Compound  Symmetry  System  Method  Remark  Volume [Å³/atom]
TaTiCo2 intermetallic  #123  -  PBEsol  -  13.2
NiPtAl2 intermetallic  #123  -  PET-OMat-S (machine-learned potential)  -  13.5
VSi4C5  #160  -  MACE-MPA-0 (machine-learned potential)  -  10.8
chromium silicide (Cr11Si5)  #221  -  PBEsol  doubtful  11.4
VAu4 intermetallic  #12  +2% biaxial strain in the (100) plane  HSE06  -  17.5
BaMgAsF  P4/nmm  -  MS0  -  23.3
Ru3Co2Al5 intermetallic  #166  -  PET-OMat-S (machine-learned potential)  -  12.8
cesium lithium rhodium fluoride (Cs2LiRhF6)  #225  -  MS2  -  15.9